Task: estimate the harmonic transition-state theory on rev-vdW-DF2 result for the reaction CH3CH(CH3)OH* → CH3CH(CH2)OH* + H* on Rh(111) precovered with 1.3 hfac per nm² (1.57 nm² cell, hfac: hexafluoroacetylacetonate) (remark: this method missed its lab check on clean surfaces' barriers; any barrier to entering the layer is left out; may be too fast, as any rise to the separated fragments isn't counted).
Answer: log10 of the reactive sticking coefficient at 300 °C, neglecting site blocking by the layer 0.0

Q: What does HSE06 give for Sb on Se's site in MgZn3Se4 in P-43m (an ordered alloy, with the pure elements as reservoirs) (remark: not checked against measurements)?
A: The defect formation energy at mid-gap is 3.06 eV, the most stable charge state with the Fermi level at midgap is -1 e, the ΔEf(q = +4) with the Fermi energy at the VBM is 1.65 eV, the ΔEf(q = +3) with the Fermi energy at the VBM is 1.73 eV, the ΔEf(q = +1) with the Fermi energy at the VBM is 2.48 eV and the ΔEf(q = 0) with the Fermi energy at the VBM is 3.07 eV.

Q: What does r²SCAN give for CdTe (space group F-43m) doped with 2.3×10²⁰ cm⁻³ Cl occupying 1.56% of the Te sublattice (dopants: neutral and periodic, lattice: undoped r2SCAN+rVV10, site symmetry: -43m) (remark: not checked against measurements)?
A: The mean Cl nearest-neighbour bond length is 2.852 Å, the Cl off-centering distance is 0.00 Å and the avg. NN bond length of the replaced host atom (undoped) is 2.822 Å.

Q: What does harmonic transition-state theory on r2SCAN+rVV10//rev-vdW-DF2 give for the reaction SiH2I2* → SiH2I* + I* on Si-terminated IrSi(011) (axes b < a < c) precovered with 4.4 PF3 per nm² (A = 1.57 nm²) (remark: the same calculation in rev-vdW-DF2 missed its lab check on clean surfaces' barriers; an adsorbed state may be short-lived)?
A: The lg(k_rev/s⁻¹) at 300 °C, site-normalised, unit coverages is -2.4.

Q: What does LAK on r2SCAN geometries give for a Ga atom (bonded to 5 O; 3.79 Å from the defect) at interstitial H (charge +1; as a hydroxyl; nearest metals Ga at 2.3 Å, Ga at 2.3 Å, Ga at 2.5 Å, Ga at 2.5 Å and Ga at 3.1 Å) in amorphous Ga2O3 (remark: such values missed their lab check; a learned potential made the glass)?
A: The ⁷¹Ga quadrupolar coupling constant C_Q is 7.9 MHz.

Task: estimate the result of a mean-field microkinetic model on r2SCAN+rVV10//rev-vdW-DF2 (worse than guessing on published processes) for thermal ALD of Al3Ti on Al-terminated Al3Ti(110) from TiCpCl3, then AlH(CH3)2 (doses: 10 Pa for 2 s then 100 Pa for 10 s, with 5 s purges) (remark: this model missed its lab check; the model has no sink for the precursor's carbon, so any that stays limits growth; the cycles deposit an excess of the co-reactant's metal, with solid C favoured; the co-reactant alone keeps depositing its own metal; not yet steady).
Answer: net Al growth per cycle at 400 °C 33000 atoms/nm² and net Ti growth per cycle at 400 °C 0.00 atoms/nm²

Q: What does ωB97X-D3(BJ) give for the gas-phase protonolysis TS for Al(C2H5)(NH2)2 + NH3 → Al(NH2)3 + C2H6 (on the singlet potential energy surface)?
A: The breaking Al–C bond length is 2.17 Å, the Mayer bond order for the Al-C bond being cleaved is 0.58, the breaking H–N bond length is 1.31 Å, the Mayer bond order for the H-N bond being cleaved is 0.43, the length of the forming Al–N bond is 1.92 Å and the Al–N Mayer bond order (forming bond) is 0.68.

Q: What does DD-PBE0 on HSE06 geometries give for the V_C-Al_C associate in diamond (C) (charge -1, spin 1, about D3d symmetry, nucleus: Al with 6 C at 2.02 Å, part of the defect, 2.02 Å from the atom with the most spin)?
A: The ²⁷Al nuclear quadrupole coupling constant (NQCC) is 0.34 MHz and the spin density integrated over the atom's Voronoi cell is 0.046 electrons.

Q: What does r2SCAN+rVV10 give for held-flat layered hexagonal AlN with 6.25% O substituting on the anion sublattice and 2.08% charge-compensating vacancies on the cation sublattice (clamped to the wurtzite phase's (0001) plane at -2% biaxial strain, Al47N45O3 cell)?
A: The effective coordination number of Al is 3.3, the mean interatomic distance from Al to its bonded neighbors is 1.772 Å, the effective coordination number of N is 3.3, the mean interatomic distance from N to its bonded neighbors is 1.775 Å, the effective coordination number of O is 2.1 and the mean interatomic distance from O to its bonded neighbors is 1.724 Å.

Q: What does TASK on r2SCAN geometries give for heavily N-doped Si3Ge (P-4m2) with 1.56% substitution on the Ge sublattice (1.9×10²⁰ cm⁻³) (ordered alloy, charge-neutral dopants repeated periodically, cell at the pristine-host r2SCAN lattice, dopant site symmetry m (Cs), spin-orbit omitted) (remark: not checked against measurements; another form is close in energy, and other methods may prefer it)?
A: The VBM energy of the doped crystal relative to the pristine VBM, after alignment at the host cores is -0.008 eV, the Bloch spectral weight of the VB edge is 93 %, the percentage contribution of nitrogen to the valence band maximum (VBM) is 0.4 %, the valence band edge spin splitting (minority minus majority) is -0.012 eV, the host-core-aligned shift of the conduction band minimum (CBM) with doping is -0.010 eV and the retained spectral weight at the conduction band minimum (CBM) is 83 %.

Q: What does r2SCAN+rVV10//rev-vdW-DF2 give for solid Co(C10H16)(C5Me5) (C10H16 has SMILES CC1=C(C)C(C)C(C)=C1C) (molecular crystal, space group Pbca, 8 formula units per primitive cell, hypothetical packing copied from the Rh analogue) (remark: the same calculation in rev-vdW-DF2 missed its lab check on differences between like compounds)?
A: The sublimation energy at 0 K without ZPE is 110.6 kJ/mol and the enthalpy of sublimation at 298 K, estimated as the static sublimation energy minus 2RT is 105.7 kJ/mol.

Q: What does PBEsol give for the band of the O-H stretch of OH bonded to Zr (the 3rd highest in wavenumber of 3 such; one mode per cell) at the reacting site before the step Zr-O-H* + HfCl4 → Zr-O-HfCl3* + HCl (earlier: ZrCl4 binds at O-H and loses Cl as HCl, then H2O replaces the grafted group's Cl with OH, releasing HCl (three times)) on α-cristobalite SiO2(101) surface with 4.9 single silanol groups per nm² (simulation cell of 1.6 nm²) (remark: such values missed their lab check in r2SCAN+rVV10)?
A: The wave number (harmonic) is 3705 1/cm.

Task: estimate the rev-vdW-DF2 result for the band of the antisymmetric C-H stretch of CH3 bonded to Si (6 modes per cell) at the reacting site after the step O-H* + SiMe3(NMe2) → O-SiMe3* + HNMe2 on hydroxyl-covered α-Al2O3(1-102) with terminal OH at 4.1/nm² and bridge-bonded OH at 4.1/nm² (simulation cell of 1.2 nm²) (remark: such values missed their lab check in r2SCAN+rVV10; the product may have lower forms).
Answer: intensity-weighted harmonic frequency ΣI_iω_i/ΣI_i 2996 1/cm

Q: What does HSE06 give for a Si atom (bonded to 4 O at 1.60 to 1.63 Å; 5.5 Å into the amorphous SiO2 from the interface) in a stack of rutile SnO2(101) covered with amorphous SiO2 (remark: one small model of the interface)?
A: The ground-state IAO charge of Si is 1.86 e.

Q: What does HSE06 give for the Se_F defect in alpha-CaF2 (remark: an unsure finite-size correction; the carriers may be the host's own; a charge may not be stable; the host's gap may be too narrow; not checked against measurements)?
A: The (5+/3+) CTL above the VBM is 1.56 eV and the (5+/3+) CTL below the CBM is 7.88 eV.

Task: estimate the r²SCAN result for InAs in F-43m, cubic (under uniaxial tension along [211], all other stress components relaxed).
Answer: ΔV/V0 at 15% tensile strain 7.4 %, ΔV/V0 at 17.5% tensile strain 8.8 %, ΔV/V0 at 20% tensile strain 10.3 %, ΔV/V0 at 21.2% tensile strain 11.0 % and ΔV/V0 at 22.5% tensile strain 12.3 %